r2SCAN+rVV10 predicts that IrTaO4 [P2/c] (remark: doubtful: it includes the strain energy of another functional's geometry) has a formation energy of -2.09 eV per atom.
rVV10 predicts that CdAt2 [R-3m, #166] has an atomic volume of 39.6 Å^3/atom.
r2SCAN predicts that HfTiAsB [P63mc, #186] has a density of states within about 0.2 eV of the Fermi energy of 0.314 states/eV per atom, a Hill shear modulus of 94.16 GPa, a Hill-averaged Young's modulus of 233.7 GPa, an elastic tensor component C11 of 231.4 GPa, an elastic tensor component C12 of 84.53 GPa and an elastic tensor component C13 of 111.5 GPa.
r2SCAN+D3(BJ) gives C27H22N2O [P-1, #2] (at 3 GPa) (remark: doubtful: the cell isn't fully relaxed) an average electron effective mass of 1.86 m₀.
LDA predicts that Mo2Ni [I4/mcm, #140] has a density of states within about 0.2 eV of the Fermi energy of 1.061 states/eV per atom.
HSE06 predicts that Mo4Co2NiAg [Pmm2, #25] (on the lattice of Mo4Co2CuNi) has a computed band gap of 0.00 eV.
PBEsol gives BaFeSbO6 [P312] a computed band gap of 0.54 eV.
PBEsol+D3 predicts that ordered Cd0.5Zn0.5Se [P3m1, #156] (-3.6% biaxial strain in the (0001) plane) has a lowest zone-center optical phonon frequency (negative if imaginary) of 27.11 1/cm.
PBEsol gives CeSF [P4/nmm] (remark: doubtful) a density of states within about 0.2 eV of the Fermi energy of 2.315 states/eV per atom.
r2SCAN+SOC predicts that Mg6Zn4CdSi [Cmmm, #65] has a computed band gap of 0.00 eV.
r2SCAN gives MnAg3Se4 [I-42m] (spins alternating (001) planes) a magnetization M of 0.00 μB per atom.
CHGNet 0.3.0 (machine-learned potential) predicts that CuAu-ordered In0.5Ga0.5P has an atomic volume of 23.0 Å^3/atom.
PET-OMAD-S (machine-learned potential) gives YAg2Ga2 [I4/mmm, #139] a lowest zone-center optical phonon frequency (negative if imaginary) of 83.56 1/cm.
r2SCAN gives Ba3As2S8 [P-3m1, #164] an atomic volume of 27.0 Å^3/atom.
PET-OMat-S (machine-learned potential) predicts that Y2Mn3NiSi4 [P-4m2, #115] has a lowest zone-center optical phonon frequency (negative if imaginary) of 120.5 1/cm.
r2SCAN predicts that CsRb2MnO4 [I-4, #82] has a magnetization M of 0.25 μB per atom.